Task: estimate the r²SCAN+rVV10 with HSE06 band edges result for the Ni(001)/rock salt-structured SrO(001) interface.
Answer: electron barrier 1.77 eV